With DFT-r2SCAN, we obtain for a nanosheet of BiVBr6 (remark: doubtful: the run may have ended in a false, metastable or unconverged electronic or spin state) a calculated bandgap energy of 0.00 eV.